Simulation summary

Crystal & Symmetry & Theory & MLIP formation energy [eV per atom] & Energy above the convex hull of other compositions from a machine-learning potential [meV per atom] & MLIP pressure at the DFT cell [GPa] \\
\hline
Sr$_2$Ag$_3$In & Cm & the learned potential PET-MAD (at r2SCAN's structures) & -0.355 & 22 & 0.0 \\